Computed values

Compound & Symmetry & Case & Theory & Result \\
\hline
reaction intermediate for Si–O bond cleavage by HF$_{2}$⁻ in the SiO$_{2}$ cluster model Si(OH)$_{2}$F-OSi(OH)$_{3}$ in aqueous solution & - & 2 further explicit waters, etchant at 1 mol/L, associative path; at this point: adduct & B3LYP-D4/C-PCM & Si–O distance to the leaving group 1.656 Å \\
second transition state (TS2) on the pathway in which OH⁻ attacks Si(OSiH$_{3}$)F$_{2}$-OSiH$_{3}$ (a cluster representing SiO$_{2}$) in water and breaks its Si–O bond & - & 1 further explicit water, etchant at 1 mol/L, associative path; at this point: Si-O breaks and H transfer & B3LYP-D4/C-PCM & Si–O distance to the leaving group 2.593 Å; imaginary frequency magnitude 126 1/cm \\
first intermediate in the aqueous cleavage of the Si-O bond of Si(CF3)(OH)2-OSiH3 (a cluster model of a low-k film or a silane's monolayer) by HF with H3O⁺ & - & 3 further explicit waters, etchant at 1 mol/L, its parts already together, associative path; at this point: adduct & B3LYP-D4/C-PCM & Si–O distance to the leaving group 1.652 Å; silicon–fluorine distance in the new bond 1.731 Å; entering group–reaction centre–leaving group bond angle 92 ° \\
third saddle point along the neutral hydrolysis path of the Si-O bond of Si(OSiH$_{3}$)$_{2}$(OH)-OH (cluster model for SiO$_{2}$) in water & - & 3 further explicit waters, in pure water, associative path; at this point: H transfer & B3LYP-D4/C-PCM & Si–O distance to the leaving group 1.747 Å; imaginary frequency magnitude 448 1/cm \\
third intermediate in the aqueous cleavage of the Si-O bond of Si(OSiH3)3-OH (a cluster model of SiO2) by water (helped by H2PO4⁻) & - & 3 further explicit waters, etchant at 1 mol/L, associative path; at this point: adduct & B3LYP-D4/C-PCM & Si–O distance to the leaving group 1.917 Å \\
the product complex of the gas-phase ligand exchange Cu(dmap)2 + SiH2I2 → Cu(dmap)I + SiH2IOCH(CH2N(CH3)2)(CH3) & - & doublet; dmap: 1-dimethylamino-2-propoxide & ωB97X-D3(BJ) & Si–O distance (bond formed in the reaction) 1.65 Å; bond order (Mayer) of the Si–O bond formed on going from reactants to products 1.07 \\
SiF$_{4}$ + CH$_{3}$C(O)OH → SiF$_{3}$OC(CH$_{3}$)(O) + HF (gas-phase protonolysis) & - & - & ωB97X-D3(BJ) & r(Si–O) for the bond formed in the first product 1.64 Å; Mayer bond index for the Si-O bond formed in the first product 1.20; charge on Si in the first product from Hirshfeld population analysis 0.65 e; r(H–F) for the bond formed in the second product 0.93 Å; Mayer bond order of the second product's new hydrogen–fluorine bond 0.97 \\
TS2 for NH$_{3}$-assisted Si–O hydrolysis of Si(OSiH$_{3}$)$_{3}$-OH (SiO$_{2}$ cluster model) in water & - & 3 further explicit waters, etchant at 1 mol/L, associative path; at this point: H transfer & B3LYP-D4/C-PCM & Si–O distance to the leaving group 1.690 Å; imaginary frequency magnitude 564 1/cm \\
first intermediate in the aqueous cleavage of the Si-O bond of Si-OH at a corner of the cage Si4O6, whose other corners bear H (a cluster model of SiO2) by acid hydrolysis with H3O⁺ & - & 3 further explicit waters, etchant at 1 mol/L, associative path; at this point: adduct & B3LYP-D4/C-PCM & Si–O distance to the leaving group 1.644 Å \\
first transition state in the aqueous cleavage of the Si-O bond of Si(OH)3-OH by acid hydrolysis with H3O⁺ & - & 2 further explicit waters, etchant at 1 mol/L, associative path; at this point: Si-O forms & B3LYP-D4/C-PCM & Si–O distance to the leaving group 1.741 Å; imaginary frequency magnitude 122 1/cm; bond-forming Si–O distance 2.237 Å; angle between the forming bond and the leaving-group bond 178 ° \\
third transition state in the aqueous cleavage of the Si-O bond of Si(OH)2-O in the ring Si(OH)2O(SiH2O)3 (a cluster model of SiO2) by HF with HCl & - & 3 further explicit waters, etchant at 1 mol/L, its parts already together, associative path; at this point: H transfer & B3LYP-D4/C-PCM & Si–O distance to the leaving group 1.884 Å; imaginary frequency magnitude 394 1/cm \\
second intermediate in the aqueous cleavage of the Si-O bond of SiF3-OSn(OH)3 (a cluster model of a silicate of Sn) by water (helped by H3PO4) & - & 3 further explicit waters, etchant at 1 mol/L, associative path; at this point: adduct & B3LYP-D4/C-PCM & Si–O distance to the leaving group 1.628 Å \\
transition state 3 of the SiF$_{3}$-OSiH$_{3}$ + HF$_{2}$⁻ reaction in water (Si–O scission pathway, cluster model of SiO$_{2}$) & - & 4 further explicit waters, etchant at 1 mol/L, associative path; at this point: Si-O breaks & B3LYP-D4/C-PCM & Si–O distance to the leaving group 3.105 Å; imaginary frequency magnitude 58 1/cm \\
second transition state in the aqueous cleavage of the Si-O bond of Si(CH2CH2CF3)(OH)2-OSiH3 (a cluster model of a low-k film or a silane's monolayer) by H3PO4 & - & 3 further explicit waters, etchant at 1 mol/L, associative path; at this point: Si-O breaks & B3LYP-D4/C-PCM & Si–O distance to the leaving group 2.221 Å; imaginary frequency magnitude 51 1/cm \\
CuAl2 & I4/mcm & Si-O pair (Si on Cu's site and interstitial O), θ phase structure, 96-site supercell & r²SCAN & Si–O interatomic distance (most energetically favourable geometry identified) 3.09 Å \\
the third intermediate in the aqueous cleavage of the Si-O bond of SiF-O at a corner of the cube Si8O12, whose other corners bear H (a cluster model of SiO2) by HF2⁻ & - & 3 further explicit waters, etchant at 1 mol/L, associative path; at this point: adduct & B3LYP-D4/C-PCM & Si–O distance to the leaving group 1.994 Å \\
first transition state in the aqueous cleavage of the Si-O bond of SiF3-OAl(OH)3⁻ (a cluster model of a silicate of Al) by water & - & 3 further explicit waters, in pure water, associative path; at this point: Si-O forms & B3LYP-D4/C-PCM & Si–O distance to the leaving group 1.562 Å; imaginary frequency magnitude 77 1/cm; bond-forming Si–O distance 2.586 Å; angle between the forming bond and the leaving-group bond 83 ° \\
second transition state in the aqueous cleavage of the Si-O bond of Si(OSiH3)3-OH (a cluster model of SiO2) by water (helped by F⁻) & - & 3 further explicit waters, etchant at 1 mol/L, associative path; at this point: 2 H transfers & B3LYP-D4/C-PCM & Si–O distance to the leaving group 1.801 Å; imaginary frequency magnitude 544 1/cm \\
fourth transition structure for aqueous hydrolysis of Si-O in Si(OSiH$_{3}$)(OH)$_{2}$-OH, as a cluster model of SiO$_{2}$ & - & 3 further explicit waters, in pure water, associative path; at this point: Si-O breaks & B3LYP-D4/C-PCM & Si–O distance to the leaving group 2.257 Å; imaginary frequency magnitude 128 1/cm \\
fourth transition state in the aqueous cleavage of the Si-O bond of SiF3-OZr(OH)3 (a cluster model of a silicate of Zr) by HF2⁻ & - & 3 further explicit waters, etchant at 1 mol/L, associative path; at this point: Si-O breaks & B3LYP-D4/C-PCM & Si–O distance to the leaving group 3.149 Å; imaginary frequency magnitude 77 1/cm \\
the third intermediate in the aqueous cleavage of the Si-O bond of SiF3-OHf(OH)3 (a cluster model of a silicate of Hf) by OH⁻ & - & 3 further explicit waters, etchant at 1 mol/L, associative path; at this point: adduct & B3LYP-D4/C-PCM & Si–O distance to the leaving group 1.854 Å \\
first intermediate on the reaction profile for Si-O bond breaking in water with H$_{3}$PO$_{4}$ as the etchant (SiO$_{2}$ represented by the Si(OH)$_{2}$F-OSiH$_{3}$ cluster) & - & 1 further explicit water, etchant at 1 mol/L, associative path; at this point: adduct & B3LYP-D4/C-PCM & Si–O distance to the leaving group 1.646 Å \\
fifth transition state in the aqueous cleavage of the Si-O bond of Si(OSiH3)F2-OSiH3 (a cluster model of SiO2) by OH⁻ & - & 6 further explicit waters, etchant at 1 mol/L, associative path; at this point: Si-O breaks & B3LYP-D4/C-PCM & Si–O distance to the leaving group 2.316 Å; imaginary frequency magnitude 71 1/cm \\
the first transition state in the aqueous cleavage of the Si-O bond of Si(OH)-O at a corner of the cube Si8O12, whose other corners bear H (a cluster model of SiO2) by acid hydrolysis with H3O⁺ & - & 3 further explicit waters, etchant at 1 mol/L, associative path; at this point: Si-O forms and H transfer & B3LYP-D4/C-PCM & Si–O distance to the leaving group 1.631 Å; imaginary frequency magnitude 136 1/cm; bond-forming Si–O distance 2.124 Å; angle between the forming bond and the leaving-group bond 82 ° \\